DFT results

compound & space group & case & theory & result \\
\hline
Sc$_{4}$Pd$_{3}$In & R$\bar{3}$m & - & PET-OMat-S (machine-learned potential) & polycrystalline shear modulus in the Voigt-Reuss-Hill approximation 26.44 GPa; isotropic Young's modulus in the Voigt–Reuss–Hill (VRH) scheme 72.65 GPa; C$_{11}$ 137.4 GPa; C$_{12}$ 81.95 GPa; C$_{13}$ 68.52 GPa; C$_{33}$ 151.6 GPa \\
La$_{2}$Pd$_{4}$P$_{3}$ & I$\bar{4}$m2 & - & MACE-MPA-0 (machine-learned potential) & polycrystalline shear modulus in the Voigt-Reuss-Hill approximation 36.71 GPa; isotropic Young's modulus in the Voigt–Reuss–Hill (VRH) scheme 99.11 GPa; C$_{11}$ 164.3 GPa; C$_{12}$ 81.19 GPa; C$_{13}$ 79.76 GPa; C$_{33}$ 181.2 GPa \\
In$_{2}$SiSTe$_{2}$ & P3m1 & - & PET-MAD-S 1.6 (machine-learned potential) & polycrystalline shear modulus in the Voigt-Reuss-Hill approximation 21.17 GPa; isotropic Young's modulus in the Voigt–Reuss–Hill (VRH) scheme 52.08 GPa; C$_{11}$ 76.05 GPa; C$_{12}$ 24.29 GPa; C$_{13}$ 18.50 GPa; C$_{33}$ 36.02 GPa \\
ordered In$_{0.25}$Al$_{0.75}$As$_{0.25}$Sb$_{0.75}$ & Pmm2 & with the lattice vectors of InAl$_{3}$PSb$_{3}$ & r²SCAN & polycrystalline shear modulus in the Voigt-Reuss-Hill approximation 31.60 GPa; isotropic Young's modulus in the Voigt–Reuss–Hill (VRH) scheme 81.32 GPa; ν$_{H}$ 0.287; longitudinal sound velocity v$_{l}$ (polycrystalline) 4.757 km s⁻¹; transverse acoustic velocity v$_{T}$ in polycrystalline form 2.600 km s⁻¹ \\